DFT results

PBEsol on HSE06 geometries run on hexagonal boron nitride, vacancy–carbon complex (V_{B}–C_{B}), at the measured lattice, charge -1, spin 1/2, about Cs symmetry, nucleus: B with 3 N at 1.40 to 1.49 Å, 3.75 Å from the atom with the most spin finished: isotropic ¹¹B hyperfine coupling a = 11.6 MHz, axial ¹¹B hyperfine coupling b (A∥ = a + 2b) = 4.78 MHz, quadrupole coupling eQVzz/h of ¹¹B = 3.18 MHz, net spin on the atom (in its Voronoi cell) = 0.015 electrons